Calculated properties

- reaction Ru(dmbd)(CO)3(g) + 4 chd(g) → Ru(s) + 2/3 dmbd(g) + 14/3 C6H6(g) + 1/3 CH3CCH(g) + 3 H2O(g), chd: 1,3-cyclohexadiene, dmbd: 2,3-dimethylbutadiene: ωB97M(2) with measured sublimation enthalpies (remark: the same calculation in ωB97M-V missed its lab check) 298 K reaction enthalpy -1.70 eV